{"compound": "diplatinum silicide", "space_group": "P31m, No. 157", "system": "platinum-site niobium (11-fold site), 1/18 substitution", "method": "DFT (r2SCAN)", "D(E) averaged from about 0.4 eV below to about 0.4 eV above E_F [states/eV per atom]": 0.288}